r2SCAN+rVV10 predicts that a slab model of the monoclinic ZrO2 (-111) surface (P21/c, free-standing, 8 cation layers) (44 Å² surface cell, 4 H2O added to each of the top and bottom faces) (remark: not checked against measurements; some molecules are loosely bound and turn easily; sensitive to the arrangement of H) has a spacing between cation layers 1 and 2 (counted from the face with the higher vacuum level) of 3.154 Å, a spacing between cation layers 2 and 3 (counted from the face with the higher vacuum level) of 3.163 Å, a spacing between cation layers 3 and 4 (counted from the face with the higher vacuum level) of 3.165 Å, a spacing between cation layers 4 and 5 (counted from the face with the higher vacuum level) of 3.167 Å, a spacing between cation layers 5 and 6 (counted from the face with the higher vacuum level) of 3.167 Å and a spacing between cation layers 6 and 7 (counted from the face with the higher vacuum level) of 3.168 Å.

r2SCAN+rVV10 predicts that a vacuum-separated HfO2 (001) slab containing 6 cation planes and constructed from the tetragonal structure (space group P42/nmc) (indices based on a 3.6 × 3.6 × 5.2 Å unit cell, Cl substituted for 1 O per 25 Å² on each face, 2 Cl per O removed) (remark: not checked against measurements; the film left that phase as it relaxed, and what it became depends on the search) has a spacing between cation layers 1 and 2 (counted from the face with the higher vacuum level) of 2.694 Å, a spacing between cation layers 2 and 3 (counted from the face with the higher vacuum level) of 2.647 Å, a spacing between cation layers 3 and 4 (counted from the face with the higher vacuum level) of 2.626 Å, a spacing between cation layers 4 and 5 (counted from the face with the higher vacuum level) of 2.585 Å and a spacing between cation layers 5 and 6 (counted from the face with the higher vacuum level) of 2.438 Å.

r2SCAN+rVV10 predicts that a freestanding Hf0.5Zr0.5O2 membrane with (011) faces and 6 cation layers, derived from the polar oIII polymorph (Pca2_1) (polar axis: c, ordering: alternate Hf and Zr planes, adsorbates per 37 Å²: 1 OH⁻ on positive face, 1 H⁺ on negative face) (remark: not checked against measurements) has a spacing between cation layers 1 and 2 (counted from the polarization's positive face) of 1.382 Å, a spacing between cation layers 2 and 3 (counted from the polarization's positive face) of 1.992 Å, a spacing between cation layers 3 and 4 (counted from the polarization's positive face) of 1.719 Å, a spacing between cation layers 4 and 5 (counted from the polarization's positive face) of 1.889 Å and a spacing between cation layers 5 and 6 (counted from the polarization's positive face) of 1.601 Å.